Calculated properties

diamond-cubic Ge (Fd-3m), interstitial Fe, at the measured lattice, charge +1, spin 3/2, about C3v symmetry, nucleus: Ge with 4 Ge at 2.44 to 2.45 Å, 4.73 Å from the atom with the most spin, mean of 3 alike
functional: DFT-HSE06
N↑ − N↓ in the atom's Voronoi cell: 0.004 electrons
s contribution to the site's PAW-sphere spin magnetisation: 0.001 electrons
local p-channel spin population (PAW-sphere projection): 0.002 electrons

gaseous TeCl(NEt2)⁺, doublet, cation of: chloro(diethylamido)tellurium
functional: ωB97X-D3(BJ)
remark: the ion is at best metastable
Te Hirshfeld charge: 0.59 e
Cl Hirshfeld charge: 0.01 e
stockholder (Hirshfeld) charge of the diethylamido ligand: 0.41 e
Hirshfeld spin population on the Te atom: 0.43
Hirshfeld spin population on the Cl atom: 0.05
net Hirshfeld spin of the N(C2H5)2 fragment: 0.52

substitutional antimony on an ruthenium site in a-Ru₅₀Ta₅₀, average over sites
functional: RPBE on r2SCAN geometries
remark: not checked against measurements; a learned potential made the glass; only 2 sites gave a value
E_sub with μ_Sb and μ_Ru set to the bulk elements: 0.70 eV

clean TiC(100), ordered monolayer of the thiol C8H18S (R-SH → RS* + ½ H2, R = octyl), 5.36 molecules/nm², 1 per cell
functional: rev-vdW-DF2
remark: not checked against measurements
average reaction energy per adsorbate (uncoated surface and gas as reference, negative = favourable): -1.28 eV
monolayer formation energy per unit area from the uncoated surface and the gas (negative if favourable): -6.9 eV/nm²
substrate workfunction (WF) before SAM deposition: 4.69 eV

the reaction MoI4* → MoI3* + I* on Mo/N-terminated β-Mo2N(001)
functional: r2SCAN+rVV10//rev-vdW-DF2
remark: the same calculation in rev-vdW-DF2 missed its lab check; the program warned about an electronic state; it probably has a faster way to split; no saddle, as the path falls straight to the products; a reactant or product has no intact minimum; further bonds break past the saddle
maximum energy along the proposed reaction path, relative to the gas-phase reactant: -6.74 eV

the aqueous cleavage of the Si-Si bond of Si(SiH3)(OH)2-SiH3 (a cluster model of silicon) by HF2⁻, no further explicit waters, etchant at 1 mol/L, associative path
functional: PBE0-D3(BJ)/SMD//B3LYP-D4
remark: this method missed its lab check; with so few waters the barrier may be far off
Δ‡G at 25 °C (greatest increase from the reactants or any preceding local minimum): 44.1 kJ/mol
common logarithm of the transition-state theory (TST) rate per bond per second in 1 molar etchant at 25 °C: 5.1

α-cristobalite SiO₂(101) with single silanols (one OH per surface Si) at 4.9 per nm², reaction O-Ru(C5H5)* + O3 → O-Ru(C5H5O3)* (oxidant's insertion; following O-H* + RuCp2 → O-Ru(C5H5)* + CpH; the grafted Ru is bonded to one O and one OH of the surface), 1.63 nm² simulation cell
functional: rev-vdW-DF2//r2SCAN+rVV10
remark: not checked against measurements; its electronic state is in doubt; the surface has already gained unpaired spins
adsorption energy prior to reaction, negative for binding: -0.96 eV

diamond cubic Si (Fd-3m), In on Si's site next to Sb on Si's site, in its lowest form at each charge
functional: DFT-HSE06
ΔE_f (q = 0) at a hydrostatic volume change ΔV/V_0 = -1.5%: 210 meV
ΔE_f (q = 0) at a hydrostatic volume change ΔV/V_0 = +1.5%: -205 meV
ΔE_f at -2% biaxial strain in the (001) plane, lowest-energy defect orientation, q = 0: 346 meV
ΔE_f at +2% biaxial strain in the (001) plane, lowest-energy defect orientation, q = 0: -348 meV
formation enthalpy change of the defect in charge state 0 with uniaxial loading along [110] to -1% strain, preferred orientation: 75 meV
formation enthalpy change of the defect in charge state 0 with uniaxial loading along [110] to +1% strain, preferred orientation: -87 meV

3C-silicon carbide (F-43m), Fe_Si, spin-polarized, total moment 2 μB at charge state +2 and 1 μB at charge state +1
functional: DD-r2SCAN
remark: the spin is unsure
(2+/+) charge transition level above the VBM: 0.38 eV
(2+/+) charge transition level below the CBM: 2.22 eV

the aqueous oxidation of the Si-H bond of Si(SiH3)3-H (a cluster model of silicon) by H2O2 with HF, 3 further explicit waters, etchant at 1 mol/L, its parts already together, one-step oxidation
functional: ωB97M-V/C-PCM//B3LYP-D4
remark: this method missed its lab check
Gibbs free energy of activation relative to the separated reactants at 25 °C (Si–O and H–O forming, Si–H and O–O breaking, 4 H transferred): 152.8 kJ/mol

BN (F-43m), S on N's site next to a vacancy of B, charge +1, spin 1/2, about Cs symmetry, nucleus: B with 3 N at 1.53 to 1.55 Å and 1 S at 1.88 Å, 3.1 Å from the atom with the most spin, mean of 2 alike
functional: DD-PBE0 on HSE06 geometries
remark: may be spin-contaminated
¹¹B isotropic HFCC: 12.4 MHz
axial part b of the boron-11 hyperfine tensor (where A∥ = a + 2b): 4.45 MHz
e²qQ/h for ¹¹B: 1.16 MHz
N↑ − N↓ in the atom's Voronoi cell: 0.047 electrons

In-Ga-Zn oxide (amorphous, 1:2:1 metal atomic ratio), O atom (bonded to 3 Ga; 3.51 Å from the defect) at interstitial H (charge -1; as a hydroxyl; nearest metals Zn at 2.5 Å, Zn at 2.5 Å, Ga at 2.6 Å, Ga at 2.6 Å and Ga at 2.9 Å)
functional: DFT-r2SCAN
remark: such values missed their lab check; a learned potential made the glass; metals trap two of the electrons, and in HSE06 such forms are almost never as stable as charge +1; includes a lasting rearrangement of the glass
oxygen-17 quadrupolar coupling C_Q: 4.95 MHz
quadrupolar asymmetry parameter η_Q: 0.26

rhodium thermal ALD on a Rh(211) substrate with [Rh(Cp)(cod)] as precursor and O₃ and H₂ as first and second co-reactants, doses: 10 Pa for 2 s then 100 Pa for 10 s then 100 Pa for 10 s, with 5 s purges, cod: 1,5-cyclooctadiene
functional: a mean-field microkinetic model on r2SCAN+rVV10//rev-vdW-DF2 (worse than guessing on published processes)
remark: this model missed its lab check; every site acts as a step edge in the model; the precursor already loosens a ligand as it lands; the model has no sink for the precursor's carbon, so any that stays limits growth; no sign that the precursor is stable; saturation is unsure, as dense layers rebuild the surface; the slab's lower magnetic state isn't used
T_max of the ALD window (temperature scan from 50 to 400 °C): 400 °C

adsorbate-free (1-102) surface of alpha-phase Al₂O₃, etch step CH3Cl(g) → CH3 (on 1 O) + Cl (on 1 Al) (CH3Cl breaking its C-Cl bond), lateral cell size: 1.22 nm²
functional: r2SCAN+rVV10
remark: not checked against measurements
pre-reaction adsorption energy (negative = favorable): -0.81 eV
ΔE_rxn from isolated reactants to product: -1.20 eV

amorphous phase of Ni₃Si, melt-quenched, collinear ferromagnetic initialisation
functional: DFT-PBEsol
remark: one sample is partly crystalline; a learned potential made the glass
typical Si–Si NN distance: 2.90 angstrom
typical separation between each Si atom and its closest Ni atom: 2.23 angstrom
typical Ni–Ni NN distance: 2.39 angstrom

HfO₂ (hafnium oxide) (Pca2₁), C_O–Si_Hf complex, charge -1, spin 1/2, on the O site with 4 Hf at a mean 2.18 Å, about C1 symmetry, nucleus: O with 1 Si at 1.69 Å and 2 Hf at 2.07 to 2.24 Å, 2.64 Å from the atom with the most spin
functional: DFT-HSE06
remark: this charge is never the stable one; the electron may be partly the host's own
local p-channel spin population (PAW-sphere projection): 0.022 electrons

Mo₃Si (trimolybdenum silicide) (Pm-3n), Clᵢ, Cl₂ partial pressure of 1 bar, provided no compound precipitates
functional: RPBE on rescaled r2SCAN geometries
remark: not checked against measurements
log₁₀ solubility of Cl (Cl/host atomic ratio) at 100 °C: -107.1
log₁₀ solubility of Cl (Cl/host atomic ratio) at 400 °C: -61.4
log₁₀ solubility of Cl (Cl/host atomic ratio) at 800 °C: -40.1

amorphous oxide of In and Ga in the atomic ratio 1:2, Ga atom (neighbours O at 1.87, 1.92, 1.98 and 2.13 Å; H at 1.63 Å; nearest metal Ga at 3.11 Å; 1.63 Å from the defect) at interstitial H (charge -1; as H on metal; nearest metals Ga at 1.6 Å, Ga at 2.0 Å, Ga at 2.9 Å, Ga at 3.0 Å and In at 3.1 Å)
functional: LAK on r2SCAN geometries
remark: such values missed their lab check; a learned potential made the glass; usually not the lowest form at this charge; the sign means little, as η is near 1
NQCC C_Q for Ga-71: -14.5 MHz
quadrupolar asymmetry parameter η_Q: 0.90

a shorted capacitor of polar (Pca21) Hf0.5Zr0.5O2 (001) between RuAl(110) electrodes, 8 cation planes thick, ordered alloy, CsCl-type RuAl strained to fit the film, abrupt single-domain model, polarization counted from cubic fluorite, with 1/2 N added for each outermost cation at its top interface, polarized away from the top interface, planes counted from the interface that the polarization points away from
functional: r2SCAN+rVV10
remark: not checked against measurements
mean Bader charge per cation in cation plane 1: 2.58 e
mean Bader charge per cation in cation plane 2: 2.67 e
mean Bader charge per cation in cation plane 3: 2.67 e
mean Bader charge per cation in cation plane 4: 2.67 e
mean Bader charge per cation in cation plane 5: 2.67 e
mean Bader charge per cation in cation plane 6: 2.67 e

HCOOH(ads) on O-precovered Mo(110) with an O areal density of 6.2 × 10^14 cm⁻², periodic surface cell of 1.12 square nanometres
functional: RPBE//rev-vdW-DF2
remark: the same calculation in rev-vdW-DF2 missed its lab check on clean surfaces
adsorption energy (negative values indicate binding): -0.18 eV
coverage-induced change in adsorption energy from the clean surface (positive if weaker): 0.49 eV

In-Ga-Zn oxide (amorphous, 1:1:2 metal atomic ratio), O atom (bonded to 1 In and 2 Zn; 2.83 Å from the defect) at an O vacancy holding one H (charge +1; as H on metal; the missing O was bonded to 2 Ga and 1 Zn; nearest metals Ga at 1.7 Å, Zn at 2.1 Å, Ga at 2.4 Å, Zn at 3.5 Å and Zn at 3.6 Å)
functional: DFT-r2SCAN
remark: such values missed their lab check; a learned potential made the glass
oxygen-17 quadrupolar coupling C_Q: 3.48 MHz
quadrupolar asymmetry parameter η_Q: 0.47

cubic diamond (carbon), W_C, q = -1, S = 1/2, no scattering by free electrons or holes
functional: r2SCAN + T-matrix and Boltzmann transport
remark: this method missed its lab check on dopants that give free carriers; leaves out scattering by the defect's spin or reorientation; rough, as its electronic state depends on the k-points; the force constants are rough
threshold defect concentration (10% decrease in lattice thermal conductivity κ_lat, 300 K): 1e+18 cm^-3
threshold defect concentration (50% decrease in lattice thermal conductivity κ_lat, 300 K): 1.3e+19 cm^-3

In-Ga-Zn oxide (amorphous, 1:4:1 metal atomic ratio), O atom (bonded to 2 Ga and 1 Zn; 3.28 Å from the defect) at an O vacancy (charge +2; the missing O was bonded to 2 Ga and 1 Zn; nearest metals Zn at 2.0 Å, Ga at 2.4 Å, Ga at 3.0 Å, Zn at 3.5 Å and In at 3.6 Å)
functional: LAK on r2SCAN geometries
remark: such values missed their lab check; a learned potential made the glass
oxygen-17 quadrupolar coupling C_Q: 5.80 MHz

otherwise clean AlSb(110) surface, reaction H* + H* → H2(g) (recombinative desorption) at two top atoms that face each other across a trough (Al-H and Sb-H), 1.61 nm² simulation cell
functional: ωB97M-V//r2SCAN+rVV10
remark: r2SCAN+rVV10 missed its lab check on barriers
activation barrier: 0.99 eV
reverse barrier from the adsorbed products: 1.35 eV

Ge•(Si₂Ge) dangling bond near the relaxed Si₀.₅Ge₀.₅(001)/SiO₂ boundary, 0.9 Å into the Si0.5Ge0.5 from interface 1, total charge +1, reaction: Ge-H → bare Ge + H in a nearby bond
functional: DFT-r2SCAN
remark: one path at one site in one model; the products have a lower arrangement; the same calculation in HSE06 missed its lab check
final-state energy relative to the neutral passivated site and a hole at the Si₀.₅Ge₀.₅ valence-band maximum: 2.29 eV

the gas-phase abstraction Al(C2H5)3 + NH2 → Al(CH3CH)(C2H5)2 + NH3
functional: transition-state theory with Eckart tunneling on ωB97M-V//ωB97X-D3(BJ)
remark: in ωB97M-V at 300 °C it's limited by collisions, so only an upper bound; overstated, as the saddle lies below the reactants
log10 of the reaction efficiency k/k_coll at 100 °C in the high-pressure limit: 0.0
log10 of the reaction efficiency k/k_coll at 200 °C in the high-pressure limit: 0.0
log10 of the reaction efficiency k/k_coll at 300 °C in the high-pressure limit: 0.0
log10 of the reaction efficiency k/k_coll at 400 °C in the high-pressure limit: -0.2

Mg replacing Al near the interface of an amorphous Al₂O₃ layer on amorphous InGaZnO₄, 0.5 Å into the amorphous Al2O3 from interface 2, at a site bonded to 4 O, Fermi level at the VBM of amorphous InGaZnO4, against hcp Mg and fcc Al
functional: DFT-HSE06
remark: one site in one model; a hybrid's energy for a metal is a doubtful reference; not checked against measurements
defect formation energy E_f for q = +1: 2.38 eV
defect formation energy E_f for q = -1: 4.76 eV

monoclinic ZrO2 (P21/c), Al on Zr's site next to N on O's site, charge -1, spin 1/2, on the O site with 3 Zr at a mean 2.09 Å, about C1 symmetry, nucleus: Al with 5 O at 1.86 to 2.10 Å and 1 N at 2.00 Å, part of the defect, 2.0 Å from the atom with the most spin
functional: DD-PBE0 on HSE06 geometries
remark: this charge is never the stable one; the isotropic part lacks core polarization
²⁷Al isotropic hyperfine coupling constant: -32.6 MHz
b(²⁷Al) = (A_∥ − A_iso)/2: 0.62 MHz

gas-phase ligand exchange GeH4 + Al(N(CH3)2)3 → GeH3N(CH3)2 + AlH(N(CH3)2)2
functional: PBE0-D3(BJ)//ωB97X-D3(BJ)
remark: not checked against measurements
ΔH_rxn at 298 K: 76.6 kJ/mol

bilayer of GaSe-type GaInS2 (S-In-Ga-S from the bottom) on GaSe midway between AbbA BaaB and AbbA CbbC stacking, stacking listed bottom to top, anions in uppercase, layers strained to a common in-plane lattice constant
functional: HSE06-D3(BJ) on r2SCAN+rVV10 geometries
remark: not checked against measurements; sensitive to the layer spacing, which this method didn't relax
energy referenced to the AbbA BaaB stacking configuration: 19.54 meV per unit cell

amorphous oxide of In and Ga in the atomic ratio 1:1, O atom (bonded to 3 In at 2.04 to 2.16 Å), quenched structure 6, no defects
functional: HSE06 on r2SCAN geometries
remark: such values missed their lab check; a learned potential made the glass
oxygen-17 quadrupolar coupling C_Q: 5.41 MHz

a single Cu adatom on two layers of pseudomorphic Ni on Ru(0001)
functional: r2SCAN+rVV10
remark: this method missed its lab check on metal adatoms; a lower site may have been missed; the adatom is metastable, as it's lower once it enters or rearranges the surface; it's partly embedded in the top layer; the added element's arrangement is assumed
energy of adsorption from the free atom (negative for stable adsorption): -3.450 eV